First-principles data

When CdSb2Sr2 [Cmc21] is calculated with PBEsol, the V/N is 33 Å³/atom.
We ran PBEsol on Ba2Cu2O2S2Zn [I4/mmm] and found that its V/N is 17 Å³/atom.